{"compound": "the product complex of the gas-phase abstraction MoCl5 + SiH3 → MoCl4 + SiH3Cl", "system": "triplet", "method": "ωB97X-D3(BJ)", "Mo–Cl distance (bond broken in the reaction) [Å]": 2.70, "Mo–Cl Mayer BO (bond cleaved in the reaction)": 0.34, "d(Si–Cl) for the bond formed by the reaction [Å]": 2.10, "Mayer bond order of the Si–Cl bond formed in the reaction": 0.95}
{"compound": "gaseous MoCl2", "system": "name: molybdenum dichloride", "method": "ωB97X-D3(BJ)", "distance from the molybdenum centre to a ligand chlorine atom [Å]": 2.265, "Cl–Mo–Cl valence angle [deg]": 131}
{"compound": "MoCl5 + N2H4 → Mo(NH2NH)Cl4 + HCl TS (protolysis, gas phase)", "system": "doublet PES", "method": "ωB97X-D3(BJ)", "length of the breaking Mo–Cl bond [Å]": 2.63, "MBO(Mo–Cl) for the breaking bond": 0.56, "length of the breaking H–N bond [Å]": 1.30, "MBO(H–N) for the breaking bond": 0.34, "interatomic distance R(Mo-N) of the incipient bond [Å]": 2.10, "MBO(Mo···N) for the bond being formed": 1.29}
{"compound": "abstraction reaction MoOCl4 + CH3 → MoOCl3 + CH3Cl in the gas phase", "method": "ωB97X-D3(BJ)", "reacting Mo-Cl bond length in reactant 1 [Å]": 2.27, "Mo–Cl Mayer bond order in the first reactant (reacting bond)": 1.09, "first reactant's Hirshfeld charge on molybdenum [e]": 0.82}
{"compound": "transition state (TS) of MoOCl4(g) + Si(OCH3)(OSiH3)3(g) → MoO(CH3O)Cl3(g) + SiCl(OSiH3)3(g)", "system": "singlet path; second reactant: a molecular model of a methoxy group; surface modeled: silica", "method": "ωB97X-D3(BJ)", "length of the breaking Mo–Cl bond [Å]": 2.63, "MBO(Mo–Cl) for the breaking bond": 0.51, "length of the breaking Si–O bond [Å]": 1.91, "MBO(Si–O) for the breaking bond": 0.52, "interatomic distance R(Mo-O) of the incipient bond [Å]": 1.99, "MBO(Mo···O) for the bond being formed": 0.57}
{"compound": "gas-phase TS for MoCl5 + SiH(OSiH3)3 → Mo(Si(OSiH3)3)Cl4 + HCl", "system": "doublet path; second reactant: a molecular model of a hydride; surface modeled: silica", "method": "ωB97X-D3(BJ)", "remark": "another of the model's groups binds in the highest saddle, which may lie too low", "length of the breaking Mo–Cl bond [Å]": 2.66, "MBO(Mo–Cl) for the breaking bond": 0.61, "length of the breaking H–Si bond [Å]": 1.82, "MBO(H–Si) for the breaking bond": 0.25, "interatomic distance R(Mo-Si) of the incipient bond [Å]": 2.65, "MBO(Mo···Si) for the bond being formed": 0.62}